Simulation summary

the a-Y0.6B0.4O1.5/Si heterojunction was studied in r²SCAN (remark: a learned potential made the glass; this method failed its lab check), where its insulator density equals 4.194 g/cm³ and its insulator's optical permittivity equals 3.254.
Within r²SCAN, a-Al2O3 with a largely disordered HfNi metal gate, with 2 interfacial O atoms per nm² (remark: a learned potential made the glass) is found to have a work function of the parted electrode of 4.039 eV and a unrelaxed work of separation of 4.007 J/m².
the SrTiO3/AgNb0.75Sb0.25O3 heterojunction (substrate: AgNb0.75Sb0.25O3(001)) was studied in a dielectric-dependent hybrid+SOC, where its hole barrier from the first layer into the second equals -0.310 eV, its calculated first layer's gap equals 3.439 eV and its calculated second layer's gap equals 2.569 eV.
a-ZrO2 with a largely disordered Ca3Ir metal gate, with 4.5 interfacial O atoms per nm² was studied in r²SCAN with HSE06 band edges (remark: a learned potential made the glass; doubtful), where its hole barrier equals 4.389 eV.
the TaRu (101)/GaP (110) interface was studied in r²SCAN+rVV10, where its shortest distance across equals 2.41 Å and its interface dipole equals 0.26 eV.
Within r²SCAN, a-Al2O3 with a crystalline Ta metal gate, with 2 interfacial O atoms per nm² (remark: a learned potential made the glass) is found to have a work function of the parted electrode of 4.692 eV and a unrelaxed work of separation of 2.868 J/m².
the In0.8125Al0.1875As0.875Sb0.125/GaSb heterojunction (substrate: GaSb(001)) was studied in HSE06+SOC, where its electron barrier from the first layer into the second equals 0.682 eV, its hole barrier from the first layer into the second equals -0.540 eV, its calculated first layer's gap equals 0.447 eV and its calculated second layer's gap equals 0.589 eV.
Cu3Au (111) bonded to Al-terminated 211 MAX-structured Nb2AlC (0001) was studied in r²SCAN+rVV10, where its work of separation equals 3.36 J/m², its work of adhesion (at most twice the metal's surface energy) equals 3.26 J/m², its contact angle equals 0 degrees and its spacing equals 2.14 Å.
Within r²SCAN with HSE06 band edges, ZnO (10-10) covered by TiC (remark: this method failed its lab check) is found to have an electron barrier of -0.36 eV and a hole barrier of 2.86 eV.
Within dielectric-dependent PBE0, the a-Si0.8Nd0.2O1.9/GaN heterojunction (remark: a learned potential made the glass; 4f levels left out) is found to have a calculated insulator gap of 7.942 eV.
the Ta2GaC (0001)/Ag2SeO4 (001) interface was studied in r²SCAN+rVV10, where its shortest distance across equals 2.03 Å and its interface dipole equals -0.30 eV.
Within r²SCAN+rVV10, the δ-NbN (100)/TiP2S6 (110) interface (remark: this method failed a lab check: work of separation) is found to have a work of separation of 0.99 J/m².
CdS (10-10) covered by ZrRu2 was studied in r²SCAN with HSE06 band edges (remark: this method failed its lab check), where its electron barrier equals 0.05 eV and its hole barrier equals 2.11 eV.
Within r²SCAN+rVV10, the ZrAl3 (001)/Tb (10-10) interface is found to have a work of separation of 2.86 J/m², a shortest distance across of 2.86 Å and a contact potential of 0.78 eV.
Within r²SCAN+rVV10, the hexagonal BN (0001)/hexagonal Si3N4 (10-10) interface is found to have a work of separation of 0.56 J/m², a shortest distance across of 2.00 Å and an interface dipole of -1.70 eV.
I-42d ZnGeP2(110) on I-42d CuInS2(110) was studied in r²SCAN+rVV10 (remark: not checked against measurements), where its valence offset (film less substrate) equals -0.16 eV and its conduction offset (film less substrate) equals 0.89 eV.
a-HfO2 with a largely disordered CuHf metal gate, with 4.5 interfacial O atoms per nm² was studied in r²SCAN with HSE06 band edges (remark: a learned potential made the glass; doubtful), where its hole barrier equals 4.469 eV.
Within r²SCAN with HSE06 band edges, Ge (001) covered by Ni2P (remark: this method failed its lab check) is found to have an electron barrier of 0.65 eV and a hole barrier of 0.00 eV.
Within r²SCAN, InGaAs2 (110) covered by ScNi2Ga is found to have an interface energy of 0.22 J/m².
Within r²SCAN+rVV10, the AgInO2 (01-12)/TiO2 (100) [P42/mnm] interface is found to have a work of separation of 0.89 J/m², a shortest distance across of 1.85 Å and an interface dipole of -1.19 eV.
Within r²SCAN+rVV10, W(110) on MgTiO3(0001) (ilmenite structure) is found to have a spacing of 1.93 Å.
Within r²SCAN with HSE06 band edges, crystalline Pd3Nb on amorphous HfO2 with 7 O/nm² between them (remark: a learned potential made the glass; doubtful) is found to have a hole barrier of 2.693 eV.
the 1L-InSe/Cd (10-10) interface was studied in r²SCAN+rVV10, where its change of vacuum level on adding the sheet equals 0.101 eV.
As in place of Si at the interface of C49-TiSi2(010) on Si(001) (1.69×10¹⁴ per cm²) was studied in HSE06 (remark: an idealized interface; the same calculation in r2SCAN failed its lab check), where its electron barrier equals 0.63 eV and its hole barrier equals 0.52 eV.